DFT results

We ran PBEsol on the band of the C-C stretch of CH bonded to two C and Hf (mixed with the bend of CH bonded to two C and Hf; C-C stretch of CH3 bonded to C; the 3rd highest in wavenumber of 3 such; 2 modes per cell) at the reacting site after the step O-H* + Hf(MeCp)2Me(OMe) → O-Hf(MeCp)2(OMe)* + CH4 on (101) surface of α-cristobalite SiO2 with 4.9 Q³ silanols/nm² (computational cell 1.6 nm² in area) (remark: the product may have lower forms) and found that its average length of the bonds undergoing the stretching vibration is 1.421 angstrom.

We ran rev-vdW-DF2 on the band of the symmetric Si-Cl stretch of Cl bonded to Si (mixed with the Si-Si stretch of Si bonded to C, two Cl and Si; one mode per cell) at the reacting site after the step Si-H* + Si(nPr)Cl3 → Si-Si(nPr)Cl2* + HCl on H/Si(100)-(2×1) at 1 ML coverage (one H on each dimerized Si) (computational cell 1.2 nm² in area) (remark: the product may have lower forms) and found that its average length of the bonds undergoing the stretching vibration is 2.090 angstrom.

When the band of the symmetric N-H stretch of weakly hydrogen-bonded NH2 bonded to Si (9 modes per cell) on β-Si3N4(0001) with 6.0 NH2 and 6.0 NH per nm² (1.5 nm² cell) is calculated with r²SCAN+rVV10, the average length of the bonds undergoing the stretching vibration is 1.011 angstrom, the Cartesian interatomic force constant along the bond is 41.8 eV/Å² and the hydrogen-bonded H···N separation is 2.24 angstrom.

When the band of the O-H stretch of OH bonded to Ga and In (2 modes per cell) on amorphous InGaZnO4 with 6.9 OH per nm² (1.2 nm² cell) is calculated with PBEsol (remark: one small patch, and a learned potential made the glass), the average length of the bonds undergoing the stretching vibration is 0.974 angstrom.

When the band of the O-H stretch of OH bonded to two Al (the lower in wavenumber of 2 such; 4 modes per cell) at the reacting site before the step O-H* + MoOCl4 → O-MoOCl3* + HCl on hydroxylated α-Al2O3(0001), with 15.3 bridging OH per nm² (1.4 nm² cell) is calculated with PBEsol, the average length of the bonds undergoing the stretching vibration is 0.973 angstrom.

We ran PBEsol on the band of the O-H stretch of OH bonded to two Hf (one mode per cell) at the reacting site after the step O-H* + HfCl4 → O-HfCl3* + HCl on (-111) facet of monoclinic HfO2 hydroxylated to 2.3 terminal and 2.3 bridging OH sites per nm² (computational cell 1.3 nm² in area) (remark: the product may have lower forms) and found that its average length of the bonds undergoing the stretching vibration is 0.974 angstrom.

We ran rev-vdW-DF2 on the band of the N-H stretch of weakly hydrogen-bonded NH bonded to three Ga (6 modes per cell) on GaN(10-10), with one OH on each top Ga and one H on each top N (1.0 nm² cell) and found that its average length of the bonds undergoing the stretching vibration is 1.037 angstrom.